crystal  symmetry  system  functional  remark  substitution energy [eV]
FeCo2Ga  Fm-3m  Re substituting for Ga, 1 in 8  PBEsol  -  1.8
Ca6S5  C2/m  Cl substituting for S (site 3 of 3), 1 in 15  r2SCAN+D3(BJ)  -  1.0
c-diindium trioxide  -  indium-site strontium (Sr(In)) (site 2 of 2), 1/16 substitution  PBEsol  -  -0.2
ordered Cs0.5Rb0.5ZnP  P-3m1  cesium-site barium (Ba(Cs)), 1/4 substitution  r2SCAN  -  -0.1
Y2BiO2  I4/mmm  yttrium-site erbium (Er(Y)), 1/10 substitution  PBEsol  -  0.5
Sr2Au  I4/mcm  gold-site copper (Cu(Au)), 1/8 substitution  BEEF-vdW  doubtful: it includes the strain energy of another functional's geometry  1.5
BaYAgTe3  Cmcm  barium-site cesium (Cs(Ba)), 1/6 substitution  rSCAN  doubtful: it includes the strain energy of another functional's geometry  2.4
FeRh2In  Fm-3m  Cu substituting for Rh, 1 in 16  PBEsol  -  0.8